Computed values

Crystal; Symmetry; System; Theory; Remark; Result
3C-carborundum; -; Mg_{Si}, 3C polytype, charge +1, spin 3/2, about Td symmetry, nucleus: Si with 4 C at 1.88 to 1.89 Å, 3.58 Å from the atom with the most spin, mean of 6 alike; HSE06; -; net spin on the atom (in its Voronoi cell) 0.000 electrons
monoclinic hafnium dioxide; P2₁/c; La_{Hf}-S_{O}, charge 0, spin 1/2, on the O site with 3 Hf at a mean 2.08 Å, about C1 symmetry, nucleus: Hf with 7 O at 2.05 to 2.26 Å and 1 S at 2.74 Å, 2.74 Å from the atom with the most spin; HSE06; this charge is never the stable one; "net spin on the atom (in its Voronoi cell) -0.006 electrons; net d spin on the atom (in its PAW sphere) -0.006 electrons"
diamond cubic Si; Fd-3m; Zn on Si's site next to interstitial Li, charge 0, spin 1/2, about C1 symmetry, nucleus: Si with 4 Si at 2.36 to 2.37 Å, 5.91 Å from the atom with the most spin; r2SCAN on HSE06 geometries; probably depends on the cell's size; net spin on the atom (in its Voronoi cell) 0.029 electrons